DFT results

According to CAM-B3LYP, AlGaInN3 [#9] has a computed widest DOS gap near the Fermi level E_F of 5.921 eV and a computed HOMO-LUMO gap of 5.921 eV.
At the r2SCAN meta-GGA level, Sr2Sb2O2S3 [#12] shows an E_f of -1.73 eV atom⁻¹.
According to HSE06 hybrid DFT, a (100)-oriented AlIn2ScN4 surface [#82] (thickness t = 9.6 Å) has a computed direct gap E_g,dir of 0.822 eV.
At the DFT-LDA level, the (001) face of barium triselenide (BaSe3) [#63] (thickness t = 11.7 Å) shows an ionization potential of 4.73 eV.
At the PET-OMAD-S (machine-learned potential) level, GaAl3Ir4Ba8 [#160] shows a mixing energy relative to Ba2IrAl and Ba2IrGa in the R3m structure of -0.428 meV/atom.
At the r2SCAN+SOC level, a neutral selenium antisite on the sulfur site (site 1 of 2) in PtY8Se3S4 [#166] (64-site supercell) shows a DOS within ~0.4 eV of E_F of 0.436 states/eV per atom.
According to r2SCAN+rVV10, the (110) surface of V4Cr5 [I4/mmm] (18.3 Å film) has a work function Φ of 5.00 eV.
According to r2SCAN meta-GGA, a substitutional manganese impurity at the nickel site in ZnCuNiSr [#160] (site fraction 1/8) has a substitution energy of 0.61 eV.